Compound & Space group & Case & Functional & Remark & Result \\
\hline
amorphous phase of In-Ga-Zn-O with 1:4:1 cation stoichiometry & - & O atom (bonded to 3 Ga; 3.80 Å from the defect) at interstitial H (charge -1; as a hydroxyl; nearest metals Ga at 2.4 Å, In at 2.4 Å, Ga at 2.6 Å, Ga at 2.7 Å and Ga at 3.3 Å) & HSE06 on r2SCAN geometries & such values missed their lab check; a learned potential made the glass; metals trap two of the electrons, and in HSE06 such forms are almost never as stable as charge +1; includes a lasting rearrangement of the glass & quadrupole coupling C_Q of ¹⁷O 4.75 MHz \\
Hf₀.₅Zr₀.₅O₂ (polar orthorhombic, No. 29) doped with Ga and Ta on 12.5% and 12.5% of the cation sites respectively & - & stress-free, one quasi-random Hf12Zr12Ga4Ta4O64 cell, uniform polarization reversal through the tetragonal structure & DFT-LDA & the same calculation in r2SCAN+rVV10 missed its lab check; the tetragonal structure is distorted; real films switch at far lower fields & intrinsic coercive field from the path's steepest slope (forward) 7.8 MV/cm; intrinsic coercive field from the path's steepest slope (backward) 12.9 MV/cm \\
calcium difluoride & Fm3̄m & Hᵢ defect, charge -1, atom: F with 4 Ca at 2.25 to 2.34 Å, 2.5 Å from the defect & HSE06 ΔSCF on r2SCAN geometries & such values missed their lab check, which had only other elements & core-level F 1s binding-energy shift (relative to the perfect crystal) -0.64 eV \\
Hf₅Sn₄ & P6₃/mcm & r2SCAN structure & r2SCAN with spin–orbit coupling + Boltzmann transport with a constant mean free path & not checked against measurements & transverse orbital magnetoresistance Δρ/ρ (averaged over three axes, with field times mean free path at 100 T nm) 4.6 %; transverse orbital magnetoresistance Δρ/ρ (averaged over three axes, with field times mean free path at 1000 T nm) 91 %; longitudinal orbital magnetoresistance Δρ/ρ (averaged over three axes, with field times mean free path at 100 T nm) 1.6 %; longitudinal orbital magnetoresistance Δρ/ρ (averaged over three axes, with field times mean free path at 1000 T nm) 22 % \\
aqueous oxidation of the Si-Si bond of Si(OSiH3)(SiH3)2-SiH3 (a cluster model of silicon under its native oxide) by peracetic acid & - & 3 further explicit waters, etchant at 1 mol/L, multistep oxidation & LC-ωPBE-D3(BJ)/SMD//B3LYP-D4 & this method missed its lab check & Gibbs energy barrier at 25 °C (largest rise from the reactants or any minimum reached first) 114.2 kJ/mol; log10 of the Eyring rate per bond in s⁻¹ (25 °C, 1 mol/L of etchant) -7.2 \\
bilayer of α-In2Se3-type In2S3 (fourfold side down) on α-In2Se3-type In2S3 (fourfold side up) in AcBbA CbBaC stacking & - & sites lettered from the bottom, anions in capitals & HSE06 on r2SCAN+rVV10 geometries & not checked against measurements; a layer's own planes slip at some shifts, so it may keep its form only by symmetry & calculated band gap 1.84 eV \\
beta-trisilicon tetranitride & - & P_Si–O_N, charge -1, spin 1/2, on the N site with 3 Si at a mean 1.73 Å, about C1 symmetry, nucleus: Si with 4 N at 1.73 to 1.76 Å, 2.99 Å from the atom with the most spin & HSE06 hybrid DFT & this charge is never the stable one; the isotropic part lacks core polarization & principal ²⁹Si hyperfine value (smallest in size) -33.4 MHz; principal ²⁹Si hyperfine value (middle in size) -33.8 MHz; principal ²⁹Si hyperfine value (largest in size) -38.6 MHz \\
parallel-stacked bilayer MoSe₂ at the midpoint of the sliding path from AbA BcB to AbA CaC & - & under a vertical pressure of 0.5 GPa, sites lettered from the bottom, anions in capitals & r2SCAN+rVV10 & not checked against measurements & energy (enthalpy) relative to AbA BcB stacking 18.21 meV per unit cell; interlayer spacing between the facing atomic planes 3.292 Å \\
zirconium boride & P6/mmm & Ru_Zr defect, rich limits set by the pure elements or spontaneous vacancies, ignoring other compounds & PBEsol on r2SCAN geometries & not checked against measurements; may not be converged with the cell's size & solution energy (Zr-rich, Ru from bulk Ru) 4.54 eV; solution energy (B-rich, Ru from bulk Ru) 1.29 eV \\
(Mg, Hf)-codoped w-AlN with Mg on 16.7% and Hf on 16.7% of cation sites & - & (0001) film at 0% biaxial strain, one quasi-random Al32Mg8Hf8N48 cell & DFT (PBEsol) & the same calculation in r2SCAN+rVV10 missed its lab check & optical permittivity perpendicular to c 5.20; optical permittivity along c 5.51 \\
gas-phase oxidative addition Ru(tmm)(CO)2 + SiH2Cl2 → Ru(SiH2Cl)(tmm)Cl(CO)2 & - & tmm: trimethylenemethane & r2SCAN-D4//ωB97X-D3(BJ) & the same calculation in ωB97M-V missed its lab check on activation energies & activation enthalpy at 298 K (from separated reactants, singlet path) -15.2 kJ/mol \\
amorphous InGaZnO4 (cooled at 270 K/ps) & - & O atom (bonded to 3 In and 1 Zn; 3.91 Å from the defect) at an O vacancy holding two H (charge 0; as two H on metals; the missing O was bonded to 2 Ga and 1 Zn; nearest metals Zn at 1.8 Å, Ga at 2.0 Å, Ga at 2.2 Å, In at 3.6 Å and Zn at 3.7 Å) & LAK on r2SCAN geometries & such values missed their lab check; a learned potential made the glass; includes a lasting rearrangement of the glass & quadrupole coupling C_Q of ¹⁷O -1.96 MHz \\
interstitial H near the interface of SiO2 on the polar faces of 4H-SiC & - & 0.3 Å into the amorphous SiO2 from interface 2, the C face, (000-1), of 4H-SiC against SiO2, bonded to 1 C + 1 Si at charge +1, bonded to 1 Si at charge -1 & HSE06 hybrid DFT & one site in one model; this method missed its lab check & isotropic Si-29 hyperfine coupling of the atom with the most spin (charge state 0) -1183.3 MHz \\
amorphous WO₃ slab with a surface OH density of 4.1 per nm², modeling the native oxide on tungsten & - & H2 adsorbed on a full inhibitor layer of (dimethylamino)trimethylsilane (bound by SiMe3(NMe2) + H* → SiC3H9* + C2H7N; 2.7 per nm²), 1.46 nm² cell, gas at 10 Pa & transition-state theory on optB88-vdW//r2SCAN+rVV10 & r2SCAN+rVV10 missed its lab check on layers' densities and losses; one patch of a glass that a learned potential made & log10 of the equilibrium fractional coverage by the intact molecule, ignoring reactions (250 °C) -7.5 \\
loss of one H atom from adsorbed CH₂C(O)CH₂O to the Cu(111) surface, leaving CH₂C(O)CHO* and H* & - & - & rev-vdW-DF2 & this method missed its lab check & activation barrier from the adsorbed reactant 1.01 eV \\
a-Al₂O₃ with an OH site density of 7.2 sites/nm² & - & reaction MoCl5 → MoCl4* + Cl* (with one of the surface's O pulled off it and onto the Mo in the product's settled form, so that the unit has no bond to the surface), 1.11 nm² cell & rev-vdW-DF2//r2SCAN+rVV10 & not checked against measurements; one patch of a glass that a learned potential made; other bonds change too; the slab has a lower form & reaction energy (from the separated reactants to the adsorbed products, with the surface annealed) -2.60 eV \\
a-GeO₂ & - & reaction Ge-O + HF → Ge-F + H-O of one molecule with one Ge-O bond, at one 1.76 Å bond picked as typical, with the attacked Ge bonded to O at 1.75, O at 1.76, O at 1.77 and O at 1.77 Å, and the leaving O to 2 Ge at an angle of 126° to the bond, in the product & r2SCAN+rVV10 & a learned potential made the glass; the attacked bond doesn't fully break & Bader charge of the attacked Ge 2.53 e; Bader charge of the leaving O -1.28 e; Bader charge of the molecule's F -0.73 e; Bader charge of the transferred H 0.68 e \\
dissociation of adsorbed cyclo[CH₂CH₂CH₂CH₂CH] into cyclo[CH₂CH₂CH₂CHCH]* and H* on Si/Ti-terminated Ti₅Si₃(0001) & - & - & harmonic transition-state theory on rev-vdW-DF2 & this method missed its lab check on barriers; the program warned about an electronic state & log10 of the forward rate constant in s⁻¹ (200 °C) 5.5; log10 of the forward rate constant in s⁻¹ (300 °C) 6.8; log10 of the forward rate constant in s⁻¹ (400 °C) 7.7; log10 of the backward rate constant in s⁻¹ (300 °C, per site at unit coverages) -0.7 \\
a regular O atom near the interface of amorphous Al2O3 on β-Ga2O3(-201) & - & 3.4 Å into the amorphous Al2O3 from interface 1, total charge +1, reaction: O-H → H on another O, sought towards the channel's middle & r2SCAN meta-GGA & one path at one site in one model; the reactants have a lower arrangement; only H's modes are counted, with one too many at the saddle; not checked against measurements & zero-point correction to the forward barrier (with hydrogen) -0.122 eV; zero-point correction to the forward barrier (with deuterium) -0.087 eV; zero-point correction to the reverse barrier (with hydrogen) -0.112 eV; zero-point correction to the reverse barrier (with deuterium) -0.079 eV; zero-point correction to the reaction energy (with hydrogen) -0.010 eV; zero-point correction to the reaction energy (with deuterium) -0.007 eV \\
HfO₂/nitrided SiO₂ bilayer on a (001)-oriented silicon substrate & - & O atom (bonded to 2 Si at 1.65 to 1.67 Å with an angle of 145°; 3.5 Å from the defect's centre; 1.2 Å into the amorphous SiO2 from the Si/SiO2 interface at the channel's lower face) at a Si dangling bond (backed by three Si) (charge +1; 0.8 Å into the Si from the Si/SiO2 interface at the channel's lower face) in a stack & r2SCAN ΔSCF on HSE06 geometries & atoms' shifts narrowly missed their lab check; one small model of the interface & core-level O 1s binding-energy shift (relative to the mean line inside the amorphous SiO2 on the channel's upper face without the defect) -0.33 eV \\
lanthanum platinum borocarbide & I4/mmm & r2SCAN structure & HSE06 + Boltzmann transport with a constant mean free path & not checked against measurements & transverse orbital magnetoresistance Δρ/ρ (averaged over three axes, with field times mean free path at 100 T nm) 1.6 %; transverse orbital magnetoresistance Δρ/ρ (averaged over three axes, with field times mean free path at 1000 T nm) 32 %; longitudinal orbital magnetoresistance Δρ/ρ (averaged over three axes, with field times mean free path at 100 T nm) 0.66 %; longitudinal orbital magnetoresistance Δρ/ρ (averaged over three axes, with field times mean free path at 1000 T nm) 19 % \\
one Ta atom filling a monovacancy 3.1 Å beneath the W(100) surface & - & - & BEEF-vdW on rescaled rev-vdW-DF2 geometries & the same calculation in rev-vdW-DF2 missed its lab check on pure metals & substitution energy (Ta taken from solid Ta, W returned to solid W) -0.43 eV; segregation energy (from the like site 4.6 Å deep, negative if this site is favored) -0.16 eV \\
bare r-TiO₂(110) (r = rutile) & - & ligand transfer O* + Hacac → O-H* + acac*, which hands acac to a top Ti atom (originally bonded to 5 O), 1.15 nm² cell & ωB97M-V//r2SCAN+rVV10 & not checked against measurements; sensitive to the slab's thickness & adsorption energy before reaction (negative if bound) -1.78 eV; reaction energy (from the separated reactants to the product) -2.40 eV \\
cyclo[C(C(C)(CH₂))CH(O)CHC(C)CHCH]* + O* → cyclo[C(C(C)(CH₂))CH(O)CC(C)CHCH]* + OH* on Ru(0001) & - & - & optB88-vdW//rev-vdW-DF2 & not checked against measurements & reaction energy (each species adsorbed separately) 1.62 eV \\